Within r2SCAN+rVV10 on rescaled rev-vdW-DF2 geometries, atomic Cl on the Ta(110) surface (1.6 Cl atoms/nm², most stable site) (remark: the same calculation in rev-vdW-DF2 missed its lab check on pure metals) is found to have an adsorption energy (Cl taken from gaseous HCl minus ½ H2, negative if exothermic) of -2.73 eV.
The reaction AlCH3(g) → AlCH3* (adsorption of a growth species) on InN(0001) surface with hydrogen adatoms (three-quarters of the surface atoms H-terminated, A = 1.30 nm² per cell) was studied in HSE06-D3(BJ)//r2SCAN+rVV10 (remark: not checked against measurements), where its adsorption energy (negative if bound) equals -3.16 eV.
one He atom on free-standing monolayer h-BN with a triangular 16-atom hole (ten B and six N) whose 12 rim atoms are replaced by O (relaxed defect asymmetric between its two sides, one designated the upper) was studied in rev-vdW-DF2 on r2SCAN+rVV10 geometries (remark: r2SCAN+rVV10 missed its lab check on the few such cases measured), where its adsorption energy (in its physisorption well on the upper side, negative if bound) equals -0.016 eV.
the S adatom on the Si-terminated ZrSi<sub>2</sub>(021) surface (a, b, c with c < a < b, 1.6 atoms of S per nm², most favourable site) was studied in rev-vdW-DF2 (remark: this method missed its lab check on pure metals), where its adsorption energy (S taken from gaseous H2S minus H2, negative if exothermic) equals -2.18 eV.
atomic phosphorus on Pd(100) (1.6 P atoms per nm², energetically preferred site) was studied in RPBE on rescaled rev-vdW-DF2 geometries (remark: the same calculation in rev-vdW-DF2 missed its lab check on pure metals), where its adsorption energy (P taken from gaseous PH3 minus 3/2 H2, negative if exothermic) equals -2.47 eV.
Within BEEF-vdW on rescaled rev-vdW-DF2 geometries, the Cl adatom on the Sc-terminated ScSi(010) surface (a, b, c with c < a < b, 1.7 atoms of Cl per nm², most favourable site) (remark: the same calculation in rev-vdW-DF2 missed its lab check on pure metals) is found to have an adsorption energy (Cl taken from gaseous HCl minus ½ H2, negative if exothermic) of -2.41 eV.
atomic phosphorus on Rh(111) (1.8 P atoms per nm², energetically preferred site) was studied in BEEF-vdW on rescaled rev-vdW-DF2 geometries (remark: the same calculation in rev-vdW-DF2 missed its lab check on pure metals), where its adsorption energy (P taken from gaseous PH3 minus 3/2 H2, negative if exothermic) equals -2.05 eV.
one Ne atom on free-standing monolayer 1H-MoS2 with two neighbouring S vacancies in the upper face was studied in rev-vdW-DF2 on r2SCAN+rVV10 geometries (remark: r2SCAN+rVV10 missed its lab check on the few such cases measured), where its adsorption energy (in its physisorption well on the upper side, negative if bound) equals -0.047 eV.